Pt3B12S8(11-20) surface (space group R-3m, no. 166) by r2SCAN -> E_surf 0.8 J/m²
NaCl-type SnAs(210) surface by r2SCAN -> E_surf 0.5 J/m²
SnMgCl6(11-26) surface (space group R-3, no. 148) by r²SCAN+rVV10 -> E_surf 0.3 J/m²
Th2SbN2(103) surface (space group I4/mmm, no. 139) by r2SCAN -> E_surf 0.8 J/m²
Cu4Pd(001) surface (space group P4_2/m, no. 84) by PBE -> E_surf 1.5 J/m²
Th2CN(100) surface (space group I4_1/amd, no. 141) by r2SCAN -> E_surf 1.0 J/m²
antiperovskite Ca3PN(001) surface (space group Pnma, no. 62) by r²SCAN+rVV10 -> E_surf 1.0 J/m²
PtRhGe(012) surface (space group Pnma, no. 62) by r2SCAN -> E_surf 1.6 J/m²